Simulation summary

HSE06 predicts that a complex of an interstitial hydrogen atom and silicon on the zirconium site in m-ZrO2 (charge 0, spin 1/2, about C1 symmetry, nucleus: O with 1 H at 1.00 Å and 3 Zr at 2.17 to 2.26 Å, 2.92 Å from the atom with the most spin) (remark: this charge is never the stable one) has a ¹⁷O principal hyperfine coupling constant (smallest in magnitude) of -51.5 MHz, a ¹⁷O principal hyperfine coupling constant (middle by magnitude) of -51.7 MHz, a ¹⁷O A-tensor eigenvalue of largest magnitude of -94.9 MHz and an A_iso^core(¹⁷O) of 11.2 MHz.
HSE06 gives a complex of fluorine on the oxygen site and carbon on the aluminum site in alpha-Al2O3 (charge +3, spin 1/2, about C1 symmetry, nucleus: O with 3 Al at 1.80 to 1.85 Å, 2.65 Å from the atom with the most spin) a ¹⁷O principal hyperfine coupling constant (smallest in magnitude) of -1.14 MHz, a ¹⁷O principal hyperfine coupling constant (middle by magnitude) of -1.24 MHz, a ¹⁷O A-tensor eigenvalue of largest magnitude of -16.5 MHz and an A_iso^core(¹⁷O) of 3.94 MHz.
HSE06 predicts that a complex of scandium on the hafnium site and magnesium on the hafnium site in monoclinic HfO2 (charge 0, spin 1/2, about C1 symmetry, nucleus: O with 1 O at 1.33 Å, 1 Mg at 2.28 Å and 1 Hf at 2.31 Å, 1.33 Å from the atom with the most spin) has a ¹⁷O principal hyperfine coupling constant (smallest in magnitude) of 35.9 MHz, a ¹⁷O principal hyperfine coupling constant (middle by magnitude) of 39.5 MHz, a ¹⁷O A-tensor eigenvalue of largest magnitude of -197 MHz and an A_iso^core(¹⁷O) of 64.0 MHz.
HSE06 gives a complex of tin on the gallium site and carbon on the oxygen site in β-Ga2O3 (space group C2/m, no. 12) (charge 0, spin 1/2, on the Ga site with 6 O at a mean 2.00 Å and the O site with 3 Ga at a mean 1.87 Å, about Cs symmetry, nucleus: O with 3 Ga at 1.84 to 1.96 Å, 2.75 Å from the atom with the most spin) (remark: this charge is never the stable one) a ¹⁷O principal hyperfine coupling constant (smallest in magnitude) of -23.7 MHz, a ¹⁷O principal hyperfine coupling constant (middle by magnitude) of -23.8 MHz, a ¹⁷O A-tensor eigenvalue of largest magnitude of -46.2 MHz and an A_iso^core(¹⁷O) of 5.81 MHz.
HSE06 gives Y on Hf's site in HfZrO4 (space group Pc) (polar orthorhombic phase, Hf and Zr in alternate (001) planes, charge +1, spin 1, about C1 symmetry, nucleus: O with 2 Hf at 2.14 to 2.20 Å, 1 Zr at 2.32 Å and 1 O at 2.36 Å, with the most spin) (remark: a lower, rearranged state exists; the defect's images may have set the spin's place) a ¹⁷O principal hyperfine coupling constant (smallest in magnitude) of 21.0 MHz, a ¹⁷O principal hyperfine coupling constant (middle by magnitude) of 23.6 MHz, a ¹⁷O A-tensor eigenvalue of largest magnitude of -127 MHz and an A_iso^core(¹⁷O) of 43.4 MHz.
HSE06 gives a complex of the oxygen self-interstitial and zirconium on the silicon site in quartz (SiO2) (space group P3_221, no. 154) (charge +1, spin 1/2, about C1 symmetry, nucleus: O with 1 O at 1.31 Å and 1 Zr at 2.32 Å, part of the defect and with the most spin) a ¹⁷O principal hyperfine coupling constant (smallest in magnitude) of 60.4 MHz, a ¹⁷O principal hyperfine coupling constant (middle by magnitude) of 63.6 MHz, a ¹⁷O A-tensor eigenvalue of largest magnitude of -270 MHz and an A_iso^core(¹⁷O) of 92.4 MHz.
HSE06 predicts that a complex of an interstitial hydrogen atom and titanium on the magnesium site in rock salt MgO (charge -1, spin 1, about C3v symmetry, nucleus: O with 5 Mg at 1.95 to 2.25 Å, 1 H at 2.10 Å and 1 Ti at 2.24 Å, 2.24 Å from the atom with the most spin, mean of 3 alike) has a ¹⁷O principal hyperfine coupling constant (smallest in magnitude) of 1.08 MHz, a ¹⁷O principal hyperfine coupling constant (middle by magnitude) of -2.26 MHz, a ¹⁷O A-tensor eigenvalue of largest magnitude of 4.47 MHz and an A_iso^core(¹⁷O) of 1.28 MHz.
HSE06 gives a complex of fluorine on the oxygen site and aluminum on the germanium site in alpha-quartz GeO2 (space group P3_121, no. 152) (charge -1, spin 1/2, about C1 symmetry, nucleus: O with 2 Ge at 1.73 to 1.79 Å, 1.79 Å from the atom with the most spin, the higher in isotropic coupling's size of 2 such) (remark: this charge is never the stable one) a ¹⁷O principal hyperfine coupling constant (smallest in magnitude) of -77.2 MHz, a ¹⁷O principal hyperfine coupling constant (middle by magnitude) of -78.3 MHz, a ¹⁷O A-tensor eigenvalue of largest magnitude of -145 MHz and an A_iso^core(¹⁷O) of 17.5 MHz.